PET-MAD-S 1.6 (machine-learned potential) gives hexagonal SrCaPt6Al4 [P6/mmm, hexagonal] a bulk modulus of 129 GPa.

hybrid DFT (HSE06) gives tetragonal Nb7Mo [P4/mmm, tetragonal] (+0.75% biaxial strain in the (110) plane) a theoretical band gap of 0.00 eV.

hybrid DFT (HSE06) predicts that MnNiSi [P63/mmc] (remark: doubtful: it includes the strain energy of another functional's geometry) has a formation energy of -0.34 eV per atom.

PET-OMAD-S (machine-learned potential) predicts that tetragonal BaMg2AgSi [I4mm, tetragonal] has a formation energy of -0.28 eV per atom.

DFT (PBEsol) gives orthorhombic In2Al2AsSb3 [Fmm2, orthorhombic] (remark: without LO-TO splitting) a highest zone-center phonon of 320 cm⁻¹.

DD-RSH-CAM predicts that tetragonal silicon diselenide [I-42d, tetragonal] (at 6 GPa) has a theoretical smallest direct gap of 2.748 eV.

EAM (force field) predicts that cubic WMg6 [Fm-3m, cubic] has a longitudinal speed of sound in a polycrystal of 5.268 km/s, a transverse speed of sound in a polycrystal of 2.836 km/s and an elastic Debye temperature of 327.4 K.

HSE06+D3(BJ) predicts that tetragonal Bi3S3O2 [I4/mmm, tetragonal] has a theoretical smallest direct gap of 0.849 eV.

PET-OMAD-S (machine-learned potential) gives RuGe [C2/m] (-2% uniaxial strain along [001]) a volume of 14.9 Å³ per atom.

DFT (LDA) predicts that tetragonal Au5Mn2Sb [I4/mmm, tetragonal] has a magnetic moment of 0.00 μB per atom.

SCAN+rVV10 gives trigonal NiAgPd2Au2 [P3m1, trigonal] (remark: doubtful: it includes the strain energy of another functional's geometry) a formation energy of 0.02 eV per atom.

DFT (PBEsol) predicts that tetragonal FeSn4 [P4/mcc, tetragonal] has a volume of 22.0 Å³ per atom.

DFT (r2SCAN) predicts that cubic Cd3PbTe4 [P-43m, cubic] has a volume of 38.4 Å³ per atom.

DFT (r2SCAN) gives triclinic Cu4ZnPb [P-1, triclinic] (on the lattice of Cu4ZnGe) a density of states within about 0.2 eV of the Fermi level of 0.239 states/eV per atom.

DFT (PBEsol) predicts that cubic magnesium selenide [I-43m, cubic] has a median energy of the optical transitions of 6.111 eV.

SCAN gives Sc2ZrTaN4 [P2/m] (remark: doubtful: it includes the strain energy of another functional's geometry) a formation energy of -1.92 eV per atom.